DFT results

crystal; symmetry; system; method; remark; result
Ti3WSe3Te5; P3m1; -; DFT-LDA; -; density of states within about 0.4 eV of the Fermi level 0.552 states/eV per atom
Al; R-3m; -; TPSS; -; density of states within about 0.4 eV of the Fermi level 0.230 states/eV per atom
W4NiGaS8; F-43m; -; GFN1-xTB (tight binding); doubtful: the average over energy may be far from the value at the Fermi level itself, and can even change the other way; density of states within about 0.4 eV of the Fermi level 0.562 states/eV per atom
Ti3W3Al2C4; P3m1; -; WC; -; density of states within about 0.4 eV of the Fermi level 0.388 states/eV per atom
PtPdSe3S; C2/m; P-1 order with 46% unlike pairs; rev-vdW-DF2; doubtful: it relaxed to a cell whose proportions differ from the given one's by over 8%; "density of states within about 0.4 eV of the Fermi level 0.341 states/eV per atom; energy relative to the Cm order -41.78 meV/atom"
ordered NbSe0.75S1.25; Cm; Cm-type order, 58% pairs of dissimilar atoms; OFR2; -; density of states within about 0.4 eV of the Fermi level 0.541 states/eV per atom
La5Si2O12; C2/m; -; r²SCAN; -; density of states within about 0.4 eV of the Fermi level 0.554 states/eV per atom
VTeS; P2/m; spin-polarized, FM; rVV10; -; "density of states within about 0.4 eV of the Fermi level 0.690 states/eV per atom; spin polarisation near the Fermi level 14.21 %; largest spin moment on one atom 1.058 μB"
MnPd6In; Cmcm; -; EV93; -; "density of states within about 0.4 eV of the Fermi level 0.739 states/eV per atom; spin polarisation near the Fermi level 2.80 %; largest spin moment on one atom 4.028 μB"
Te3MoO12; Pmmm; -; rSCAN; -; density of states within about 0.4 eV of the Fermi level 0.216 states/eV per atom
Nb3Mo2Ru; Cmmm; (001) plane strained biaxially by +1.5%; r²SCAN-L; -; density of states within about 0.4 eV of the Fermi level 0.601 states/eV per atom
Ta2VRu3; P63/mmc; on the lattice of Ta2VFe3; r²SCAN; -; density of states within about 0.4 eV of the Fermi level 0.972 states/eV per atom
SnBi3O7; C2221; -; r²SCAN; doubtful: the average over energy may be far from the value at the Fermi level itself, and can even change the other way; density of states within about 0.4 eV of the Fermi level 0.286 states/eV per atom
Ti6O; P-31c; +3.6% biaxial strain in the (10-10) plane; GGA-PBEsol; -; "density of states within about 0.4 eV of the Fermi level 0.940 states/eV per atom; energy relative to the unstrained cell 23.24 meV/atom; mean in-plane stress, positive in tension 7.347 GPa"
HfTiPt3Ni3; Fmmm; under an applied pressure of 3 GPa; GGA-PBEsol; -; density of states within about 0.4 eV of the Fermi level 0.499 states/eV per atom
ordered Hf2Te0.5S0.5; Amm2; -; r²SCAN; -; "density of states within about 0.4 eV of the Fermi level 0.420 states/eV per atom; energy relative to the P-6m2 order with 0% unlike pairs 38.07 meV/atom"